At the r²SCAN level, Cu2ZrIn [Fm-3m] shows a middle principal plasma frequency normalised by the highest of 1, a planar-surface αs of 51 %, a luminous transmittance in daylight (10 nm film) of 35 %, a plasmonic figure of merit −ε′/ε″ at 800 nm of 0.00, a power reflection coefficient at 800 nm of 48 % and a polarization-dependent reflectance difference (800 nm) of 0 points.